Calculated properties

compound & theory & remark & chemisorption or physisorption energy (negative if bound) [eV] & energy of formation from CH4(g), NH3(g) and H2(g) [eV] \\
\hline
Al/Ni-terminated NiAl(110) with adsorbed CH3NCCH2 & optB88-vdW//rev-vdW-DF2 & the same calculation in rev-vdW-DF2 missed its lab check & -1.91 & 3.12 \\